According to LDA, CoIr3 in Pm-3m (remark: doubtful: it includes the strain energy of another functional's geometry) has an alloy formation energy referenced to the Fm-3m phases of iridium and cobalt of 38.10 meV per atom.